DFT results

Task: estimate the r²SCAN result for V2Pd5Pt (space group Pbam).
Answer: calculated fundamental gap including spin–orbit effects 0.00 eV

Q: What does HSE06 give for PtSr8N4 (space group #166)?
A: The calculated fundamental gap including spin–orbit effects is 0.00 eV.